Simulation summary

alpha-Al2O3 (No. 167), O-site Cl next to an Al vacancy defect, charge +1, spin 1/2, about C1 symmetry, nucleus: Al with 6 O at 1.82 to 2.01 Å, 1.88 Å from the atom with the most spin / DD-PBE0 on HSE06 geometries (remark: the ground state is unsure) / ²⁷Al CQ: -2.80 MHz / spin density integrated over the atom's Voronoi cell: -0.002 electrons
w-AlN, Al-site Li, with the pure elements as reservoirs / HSE06 (remark: not checked against measurements) / defect formation energy at mid-gap: 3.85 eV / favoured charge state with the Fermi energy at the middle of the band gap: -2 e / formation energy in the +4 charge state with the Fermi level at the valence band maximum: 5.61 eV / formation energy in the 0 charge state with the Fermi level at the valence band maximum: 6.56 eV / formation energy in the -1 charge state with the Fermi level at the valence band maximum: 7.63 eV / formation energy in the -2 charge state with the Fermi level at the valence band maximum: 9.45 eV